DFT results

Task: estimate the r2SCAN+SOC result for the (101) surface of SrRhGa [P4/nmm] (15.0 Å film).
Answer: work function φ 3.7 eV

Q: What does HISS give for a (0 0 1)-oriented surface of RuPt$_2$ [I4/mmm] (5.8 Å film)?
A: The work function φ is 5.4 eV.

Q: What does r2SCAN meta-GGA give for the (010) surface of In2PSb [P21/m] (11.0 Å film)?
A: The work function φ is 4.3 eV.

Task: estimate the r2SCAN meta-GGA result for a (10$\bar{1}$0)-oriented slab of Nb$_6$CN$_2$ (about 9 Å thick (on the ordered crystal's own axes), with Ta for the outermost Nb).
Answer: work function φ 3.8 eV

Task: estimate the HSE06 hybrid DFT result for a (1 0 0)-oriented surface of BaSr$_2$Zn$_4$ [Immm] (8.8 Å film).
Answer: work function φ 2.8 eV

Q: What does GAM give for a (11$\bar{2}$0)-oriented surface of Ba$_2$Ga$_3$Si [P$\bar{6}$m2] (4.3 Å film)?
A: The work function φ is 2.9 eV.

Task: estimate the r2SCAN+rVV10 result for a (10$\bar{1}$0)-oriented surface of Nb$_2$V$_3$Fe [P6$_3$/mmc] (8.6 Å film).
Answer: work function φ 4.3 eV

Task: estimate the DFT (PBEsol) result for the (010) surface of TiTaO4 [P2/c] (5.6 Å film).
Answer: work function φ 3.9 eV

Q: What does r2SCAN meta-GGA give for the (010) surface of Sr2MgPt2Sn3 [Cm] (8.8 Å film)?
A: The work function φ is 3.7 eV.

Q: What does HISS+SOC give for a (1 0 1)-oriented surface of CoSn$_4$ [P4/nbm] (8.3 Å film)?
A: The work function φ is 4.6 eV.

Task: estimate the r2SCAN+rVV10 result for a (1 0 0)-oriented surface of NiAg$_2$Cu$_4$ [I4mm] (6.9 Å film) (remark: doubtful: the cells may differ in a second way, such as a distortion that only some of them made, so their differences needn't come from the stated change).
Answer: work function φ 4.3 eV

Q: What does r2SCAN+SOC give for a (1 0 0)-oriented surface of Zr$_2$PtSi$_2$ [Immm] (3.8 Å film)?
A: The work function φ is 4.0 eV.

Q: What does r2SCAN meta-GGA give for a (1 0 1)-oriented surface of Ta$_5$Rh$_4$Pd [P4/mmm] (11.2 Å film)?
A: The work function φ is 4.1 eV.

Q: What does OFR2 give for a (1 1 0)-oriented surface of Rh$_4$Cu [I4/m] (12.6 Å film)?
A: The work function φ is 4.8 eV.

Task: estimate the HSE06 hybrid DFT result for a (010) film of Ru3Ga2Al (about 13 Å thick ({110} on the underlying cubic axes), with In for the outermost Ga).
Answer: work function φ 4.5 eV

Task: estimate the WC result for a (1 0 0)-oriented surface of tin arsenide (SnAs) [I4mm] (9.9 Å film).
Answer: work function φ 4.7 eV